DFT results

When Cu2BeGeS4 in I-4 (temperature: 300) is calculated with Boltzmann equation in the hybrid HSE06, the directionally averaged HSE06 κ_L at 300 K is 7.36 W/mK, the lattice contribution to the thermal conductivity at 300 K, minimized over direction (Boltzmann equation, HSE06 hybrid functional) is 7.35 W/mK, the ratio of κ_L along the most conductive direction to that along the least conductive at 300 K (Boltzmann transport, HSE06) is 1.00, the HSE06-BTE average phonon linewidth normalized by frequency at 300 K is 2.03 % and the fractional contribution of the wave-like channel to κ_ph at T = 300 K (BTE, HSE06 force constants) is 1.53 %.

We ran Boltzmann equation in the hybrid HSE06 on Sc7In3N2 in I4/mmm (temperature: 300) (remark: without scattering by electrons; metallic, and in good metals electrons carry most of the heat; the lattice part leaves out scattering by electrons, so may be too high) and found that its directionally averaged HSE06 κ_L at 300 K is 9.2 W/mK, its lattice contribution to the thermal conductivity at 300 K, minimized over direction (Boltzmann equation, HSE06 hybrid functional) is 2.97 W/mK and its ratio of κ_L along the most conductive direction to that along the least conductive at 300 K (Boltzmann transport, HSE06) is 4.16.

When CuGaHg₂S₄ in I4̄2m (temperature: 300) is calculated with Boltzmann equation in the hybrid HSE06, the directionally averaged HSE06 κ_L at 300 K is 1.56 W/mK, the lattice contribution to the thermal conductivity at 300 K, minimized over direction (Boltzmann equation, HSE06 hybrid functional) is 1.18 W/mK, the ratio of κ_L along the most conductive direction to that along the least conductive at 300 K (Boltzmann transport, HSE06) is 1.48, the HSE06-BTE average phonon linewidth normalized by frequency at 300 K is 4.49 % and the fractional contribution of the wave-like channel to κ_ph at T = 300 K (BTE, HSE06 force constants) is 8.65 %.

When Cu₂FeNa₃O₆ in C2/m (temperature: 300) is calculated with Boltzmann equation in the hybrid HSE06 (remark: without scattering by spins, k-mesh untested), the directionally averaged HSE06 κ_L at 300 K is 12.44 W/mK, the lattice contribution to the thermal conductivity at 300 K, minimized over direction (Boltzmann equation, HSE06 hybrid functional) is 7.99 W/mK and the ratio of κ_L along the most conductive direction to that along the least conductive at 300 K (Boltzmann transport, HSE06) is 1.98.

We ran Boltzmann equation in the hybrid HSE06 on HoBiS3 in Pnma (temperature: 300) and found that its directionally averaged HSE06 κ_L at 300 K is 1.65 W/mK, its lattice contribution to the thermal conductivity at 300 K, minimized over direction (Boltzmann equation, HSE06 hybrid functional) is 0.92 W/mK, its ratio of κ_L along the most conductive direction to that along the least conductive at 300 K (Boltzmann transport, HSE06) is 2.95, its HSE06-BTE average phonon linewidth normalized by frequency at 300 K is 2.95 % and its fractional contribution of the wave-like channel to κ_ph at T = 300 K (BTE, HSE06 force constants) is 13.04 %.

When ScSe₃Y in Pnma (temperature: 300) is calculated with Boltzmann equation in the hybrid HSE06, the directionally averaged HSE06 κ_L at 300 K is 1.5 W/mK, the lattice contribution to the thermal conductivity at 300 K, minimized over direction (Boltzmann equation, HSE06 hybrid functional) is 1.24 W/mK, the ratio of κ_L along the most conductive direction to that along the least conductive at 300 K (Boltzmann transport, HSE06) is 1.35, the HSE06-BTE average phonon linewidth normalized by frequency at 300 K is 2.70 % and the fractional contribution of the wave-like channel to κ_ph at T = 300 K (BTE, HSE06 force constants) is 20.00 %.

When AsCuGeTe in Pmn2₁ (temperature: 300) is calculated with Boltzmann equation in the hybrid HSE06 (remark: without scattering by electrons; metallic, and in good metals electrons carry most of the heat; the lattice part leaves out scattering by electrons, so may be too high), the directionally averaged HSE06 κ_L at 300 K is 8.5 W/mK, the lattice contribution to the thermal conductivity at 300 K, minimized over direction (Boltzmann equation, HSE06 hybrid functional) is 7.52 W/mK and the ratio of κ_L along the most conductive direction to that along the least conductive at 300 K (Boltzmann transport, HSE06) is 1.34.

When B1 MgO (temperature: 300) is calculated with Boltzmann equation in the hybrid HSE06, the directionally averaged HSE06 κ_L at 300 K is 54.2 W/mK, the lattice contribution to the thermal conductivity at 300 K, minimized over direction (Boltzmann equation, HSE06 hybrid functional) is 54.22 W/mK, the ratio of κ_L along the most conductive direction to that along the least conductive at 300 K (Boltzmann transport, HSE06) is 1.00, the HSE06-BTE average phonon linewidth normalized by frequency at 300 K is 0.80 % and the fractional contribution of the wave-like channel to κ_ph at T = 300 K (BTE, HSE06 force constants) is 0.44 %. In the lab, it shows a thermal conductivity of 34.3 W/(m K) (ceramic, 293 K, 3-7% porosity).

When Mg₄N₄Ti in Cmcm (temperature: 300) is calculated with Boltzmann equation in the hybrid HSE06, the directionally averaged HSE06 κ_L at 300 K is 13.6 W/mK, the lattice contribution to the thermal conductivity at 300 K, minimized over direction (Boltzmann equation, HSE06 hybrid functional) is 11.88 W/mK, the ratio of κ_L along the most conductive direction to that along the least conductive at 300 K (Boltzmann transport, HSE06) is 1.25, the HSE06-BTE average phonon linewidth normalized by frequency at 300 K is 1.64 % and the fractional contribution of the wave-like channel to κ_ph at T = 300 K (BTE, HSE06 force constants) is 4.64 %.